DFT results

GGA-PBE run on hafnium pentatelluride, S on the Te site (STe) (next to 2 Hf and 1 Te) in a sheet, 10% S finished: computed E_gap (HOMO-LUMO) = 0.000 eV
PBE+D3(BJ) run on Hg3SeTe2 [I-4m2], I on the Se site (ISe), 1 in 5 finished: computed E_gap (HOMO-LUMO) = 0.000 eV
GGA-PBEsol run on SnSi2Ge3 [P3m1], Al on the Sn site (AlSn) (site 1 of 2), 1 in 8 finished: computed E_gap (HOMO-LUMO) = 0.000 eV
GGA-PBEsol run on epsilon-iron monosilicide [P213], P on the Si site (PSi), 25% P finished: computed E_gap (HOMO-LUMO) = 0.000 eV
r²SCAN run on Hg2ZnTe3 [P1], As on the Te site (AsTe) (site 5 of 6), 1 in 12 finished: computed E_gap (HOMO-LUMO) = 0.000 eV, computed largest energy gap near the Fermi level = 0.213 eV
GGA-PBEsol run on W2Se3Te [P3m1], Sb on the Se site (SbSe) (site 2 of 3), 16.7% Sb finished: computed E_gap (HOMO-LUMO) = 0.000 eV
GGA-PBEsol run on WMoO6, 2D form finished: computed E_gap (HOMO-LUMO) = 0.000 eV
PBE+D3 run on GaAlNP [P3m1], Sn on the Ga site (SnGa), 1 in 9 finished: computed E_gap (HOMO-LUMO) = 0.000 eV
revPBE+D3(BJ) run on Sr2SeS [P4/nmm], Sb on the Se site (SbSe) (site 2 of 2), 25% Sb finished: computed E_gap (HOMO-LUMO) = 0.000 eV
GGA-PBEsol run on SiGe [P-3m1], neutral Si-site vacancy (VSi) (next to 3 Ge and 1 Si), under -1.2% of biaxial strain in the (0001) plane, 32-atom cell finished: computed E_gap (HOMO-LUMO) = 0.000 eV
HSE run on SnGe15 [P3m1] (remark: doubtful: the step to a band edge, which was taken from another method's bands, may not hold here) finished: computed E_gap (HOMO-LUMO) = 0.000 eV
r²SCAN run on W2S3Te [P-3m1], In on the W site (InW) (next to 6 S), 25% In finished: computed E_gap (HOMO-LUMO) = 0.000 eV